Calculated properties

Na–Ag pair (neutral atoms, isolated), pair energy minus the sum of the isolated-atom energies, lowest state found by scalar-relativistic ωB97M-V (remark: not checked against measurements) => interaction energy (1.8 Å apart) 1.815 eV, interaction energy (2 Å apart) -0.057 eV, interaction energy (2.2 Å apart) -0.954 eV
Ni–Cd pair (neutral atoms, isolated), pair energy minus the sum of the isolated-atom energies, lowest state found by scalar-relativistic ωB97M-V (remark: not checked against measurements) => interaction energy (0.3 Å apart) 8462.9 eV, interaction energy (0.35 Å apart) 5692.5 eV, interaction energy (0.4 Å apart) 3957.4 eV, interaction energy (0.45 Å apart) 2852.8 eV, interaction energy (0.5 Å apart) 2068.0 eV, interaction energy (0.6 Å apart) 1083.1 eV
Cl–As pair (neutral atoms, isolated), pair energy minus the sum of the isolated-atom energies, lowest state found by scalar-relativistic LDA (remark: not checked against measurements) => interaction energy (1.8 Å apart) -2.595 eV, interaction energy (2 Å apart) -3.973 eV
an isolated pair of neutral N and Ir atoms, lowest electronic state found, relative to the separate atoms by scalar-relativistic MP2 (remark: not checked against measurements) => interaction energy (0.2 Å apart) 8443.7 eV, interaction energy (0.3 Å apart) 3380.7 eV, interaction energy (0.35 Å apart) 2263.0 eV, interaction energy (0.4 Å apart) 1561.8 eV, interaction energy (0.45 Å apart) 1111.2 eV, interaction energy (0.5 Å apart) 809.7 eV